DFT results

gaseous C2F3Cl⁺, doublet, cation of: chlorotrifluoroethylene | ωB97X-D3(BJ) | r_min(C–F bond) 1.265 angstrom | largest bond distance r(C–F) 1.284 angstrom | separation between the carbon atoms 1.415 angstrom | carbon–chlorine bond length 1.634 angstrom
gaseous Hhfac⁺, doublet, cation of: hexafluoroacetylacetone (enol) | ωB97X-D3(BJ) | r_min(C–F bond) 1.314 angstrom | largest bond distance r(C–F) 1.332 angstrom | minimum C-C bond length 1.445 angstrom | greatest internuclear distance between two C atoms bonded to each other 1.552 angstrom | r_min(C–O bond) 1.220 angstrom | largest bond distance r(C–O) 1.259 angstrom
gaseous CF3COF⁻, doublet, anion of: trifluoroacetyl fluoride | ωB97X-D3(BJ) | r_min(C–F bond) 1.354 angstrom | largest bond distance r(C–F) 1.459 angstrom | separation between the carbon atoms 1.513 angstrom | carbon–oxygen bond length 1.246 angstrom
gaseous c-C4F7⁻, singlet, anion of: heptafluorocyclobutyl radical | ωB97X-D3(BJ) | r_min(C–F bond) 1.367 angstrom | largest bond distance r(C–F) 1.411 angstrom | minimum C-C bond length 1.417 angstrom | greatest internuclear distance between two C atoms bonded to each other 1.535 angstrom
gaseous CHF2CF2CH2F, name: 1,1,2,2,3-pentafluoropropane | ωB97X-D3(BJ) | r_min(C–F bond) 1.359 angstrom | largest bond distance r(C–F) 1.382 angstrom | carbon–hydrogen bond length 1.092 angstrom | minimum C-C bond length 1.519 angstrom | greatest internuclear distance between two C atoms bonded to each other 1.536 angstrom
gaseous CHF2CF2, name: 1,1,2,2-tetrafluoroethyl radical | ωB97X-D3(BJ) | r_min(C–F bond) 1.326 angstrom | largest bond distance r(C–F) 1.364 angstrom | separation between the carbon atoms 1.510 angstrom | carbon–hydrogen bond length 1.093 angstrom
gaseous 1,3-C4F6⁺, doublet, cation of: hexafluoro-1,3-butadiene | ωB97X-D3(BJ) | r_min(C–F bond) 1.272 angstrom | largest bond distance r(C–F) 1.313 angstrom | minimum C-C bond length 1.394 angstrom | greatest internuclear distance between two C atoms bonded to each other 1.405 angstrom
gaseous C2HF5, name: pentafluoroethane | ωB97X-D3(BJ) | r_min(C–F bond) 1.338 angstrom | largest bond distance r(C–F) 1.349 angstrom | carbon–hydrogen bond length 1.094 angstrom | separation between the carbon atoms 1.539 angstrom
gaseous C2F3⁻, singlet, anion of: trifluorovinyl radical | ωB97X-D3(BJ) | r_min(C–F bond) 1.363 angstrom | largest bond distance r(C–F) 1.433 angstrom | separation between the carbon atoms 1.331 angstrom
gaseous CH2FCF2, name: 1,1,2-trifluoroethyl radical | ωB97X-D3(BJ) | r_min(C–F bond) 1.328 angstrom | largest bond distance r(C–F) 1.394 angstrom | separation between the carbon atoms 1.489 angstrom | carbon–hydrogen bond length 1.092 angstrom
gaseous C6HF5⁻, doublet, anion of: pentafluorobenzene | ωB97X-D3(BJ) | r_min(C–F bond) 1.367 angstrom | largest bond distance r(C–F) 1.433 angstrom | minimum C-C bond length 1.367 angstrom | greatest internuclear distance between two C atoms bonded to each other 1.415 angstrom | carbon–hydrogen bond length 1.081 angstrom